Calculated properties

We ran ωB97X-D3(BJ) on the gas-phase transition state of Pt(PF$_3$)$_3$ + N$_2$O -> PtO(PF$_3$)$_3$ + N$_2$ (O transfer) (S = 1 pathway, step 2 of 2) and found that its N–O distance (bond broken in the reaction) is 1.51 Å, its MBO(N–O) for the bond broken during the reaction is 0.76, its Pt–O distance (bond formed in the reaction) is 2.10 Å and its Pt–O Mayer BO (bond made in the reaction) is 0.55. We ran r2SCAN+rVV10 on rescaled rev-vdW-DF2 geometries on Ni at one N site 2.4 Å deep in the N-terminated ε-TaN(10-11) slab (remark: the same calculation in rev-vdW-DF2 missed its lab check on pure metals) and found that its substitution energy (Ni taken from ferromagnetic solid Ni, N returned to gaseous NH3 minus 3/2 H2) is 5.03 eV and its segregation energy relative to the equivalent site 4.8 Å below the surface (negative if this site is favored) is -0.90 eV. When the recoil ejection of NH3 from the surface of rearranged form of amorphous Si3N4 with NH2 and NH, then modified (added HCl: 3.4 per nm²) (kick along the outward normal to the group NH3 as a whole, which has 1 N-Si bond to the surface and whose N lies 2.00 Å below the highest atom, 1.16 nm² cell at 0 K, one trajectory after a recoil of 4.206 eV) is calculated with r2SCAN molecular dynamics (remark: may be off, as the trajectory didn't conserve energy well; a learned potential made the glass), the NH$_3$ height at 8.12 fs relative to its initial position is 0.53 Å, the NH$_3$ height at 18.6 fs relative to its initial position is 1.05 Å, the NH$_3$ height at 32.1 fs relative to its initial position is 1.54 Å, the NH$_3$ height at 50.1 fs relative to its initial position is 2.01 Å, the NH$_3$ height at 74.02 fs relative to its initial position is 2.53 Å and the NH$_3$ height at 98.02 fs relative to its initial position is 3.01 Å. When the surface reaction SiCl$_3$CH$_3$_ads → SiCl$_2$CH$_3$_ads + Cl_ads on Ti$_5$Si$_3$(0001), Si/Ti termination is calculated with rev-vdW-DF2 (remark: not checked against measurements; the program warned about an electronic state), the reaction energy for separately adsorbed reactants and products is -3.42 eV. We ran HSE06 on r2SCAN geometries on an O atom (bonded to 3 Ga at 1.86 to 2.07 Å) in In-Ga-Zn oxide (amorphous, 1:4:1 metal atomic ratio) (quenched, defect-free, sample ID 5) (remark: such values missed their lab check; a learned potential made the glass) and found that its ¹⁷O NMR quadrupolar coupling parameter C_Q is 5.28 MHz. We ran r2SCAN on B on N's site next to Mg on B's site in h-BN in P63/mmc (at the measured lattice, charge +3) and found that its q$_{Bader}$(B) for one atom 1.3 Å from the defect center is 2.19 e, its q$_{Bader}$(N) for one atom 1.6 Å from the defect center is -2.28 e, its q$_{Bader}$(N) for one atom 1.7 Å from the defect center is -2.28 e, its mean Bader charge per atom for 2 B atoms lying 2.3 Å from the defect center is 1.46 e, its mean Bader charge per atom for 2 B atoms lying 2.5 Å from the defect center is 2.22 e and its mean Bader charge per atom for 3 N atoms lying 2.7 Å from the defect center is -2.22 e. We ran HISS on a phosphorus–oxygen defect pair ($\mathrm{P_{Si}}$–$\mathrm{O_{i}}$) in quartz (silica) in P3$_2$21, trigonal (spin magnetic moments of 1 and 0 μB in charge states 0 and -1, respectively, metastable in charge state -1) and found that its ΔQ (0/-1) is 2.76 amu^½ Å and its largest shift in atomic position between the relaxed 0 and -1 charge states is 0.36 Å. We ran r2SCAN on an O atom (bonded to 3 In and 1 Ga; 2.47 Å from the defect) at interstitial H (charge -1; as H on metal; nearest metals In at 1.8 Å, In at 2.0 Å, In at 2.1 Å, Ga at 3.2 Å and In at 3.5 Å) in amorphous In-Ga oxide (In:Ga = 2:1) (remark: not checked against measurements; a learned potential made the glass; usually not the lowest form at this charge; without the cell's charged background, about 0.2 eV higher per unit of positive charge; with the core hole its sign may differ) and found that its initial-state ΔBE(O 1s) vs. the O mean in the defect-free film is 0.20 eV and its initial-state O 1s core-level shift (CLS) from the same atom's binding energy in the pristine structure is -0.02 eV. We ran PBE0-D3(BJ)/SMD//B3LYP-D4 on the aq. reaction producing Si(OH)(OCH$_3$)(OSiH$_3$)$_2$ + H$_2$O from Si(OH)(CH$_3$)(OSiH$_3$)$_2$ + H$_2$O$_2$ (pure water as a continuum only, non-dissociated solutes at 1 mol/L) (remark: checked against only a few measurements) and found that its ΔG of reaction (25 °C) is -315.8 kJ mol⁻¹. When the reaction H$_2$O* → OH* + H* on Ru(10-15) precovered with 1.2 DMBD per nm² (1.69 nm² cell, dmbd: 2,3-dimethylbutadiene) is calculated with rev-vdW-DF2 (remark: this method missed its lab check on clean surfaces' barriers), the activation energy from the adsorbed reactant is 0.48 eV and the reverse activation barrier from the separately adsorbed products is 1.42 eV. We ran G0W0@ωB97X-D3(BJ)//ωB97X-D3(BJ) on gaseous SiH2Me2 (name: dimethylsilane) (remark: not checked against measurements) and found that its negative of the energy of occupied level 7 relative to vacuum, counted from the highest, degenerate levels grouped is 22.4 eV and its negative of the energy of occupied level 8 relative to vacuum, counted from the highest, degenerate levels grouped is 23.0 eV. We ran transition-state theory on rev-vdW-DF2//r2SCAN+rVV10 on the reaction H2O → OH* + H* (dissociative adsorption) on bare Nb(110) (1.23 nm² cell) (remark: r2SCAN+rVV10 missed its lab check on barriers) and found that its log10 of the surface reaction rate constant in s⁻¹, starting from the adsorbed state, at 100 °C is 12.0, its log10 of the surface reaction rate constant in s⁻¹, starting from the adsorbed state, at 200 °C is 12.1, its log10 of the surface reaction rate constant in s⁻¹, starting from the adsorbed state, at 300 °C is 12.1 and its log10 of the surface reaction rate constant in s⁻¹, starting from the adsorbed state, at 400 °C is 12.2.